orthorhombic Co₃Cu₂(001) surface (No. 71), 6.3 Å thick layer by r²SCAN -> work function 4.53 eV
L12 HfAl3 (Pm-3m) by GGA-PBEsol -> lattice constant a 4.056 Å, density 6.457 g/cm³, mean distance to the nearest neighbour 2.868 Å, shortest distance between two atoms 2.868 Å [measured: HfAl3 (I4/mmm): density = 6.31 g/cm³ (X-ray)]
trigonal NbSi₅C₆ (No. 156), boron replacing carbon (site 4 of 6), 1/24 substitution by r²SCAN -> substitution energy 2.03 eV
15R-zinc sulfide, phosphorus replacing sulfur (site 4 of 5), 1/20 substitution by GGA-PBE (remark: doubtful: the moment doesn't fit the electron count, so bands are partly filled on this k-mesh) -> net spin moment of the cell 0.556 μB, largest spin moment on one atom 0.129 μB